Computed values

crystal; symmetry; functional; remark; ΔE_mix vs. P4/mbm Nb3B2 and P4/mbm Ta3B2 [meV/atom]
Ta2NbB2; P4/mbm; DFT-PBEsol; doubtful: it includes the strain energy of another functional's geometry; 3.116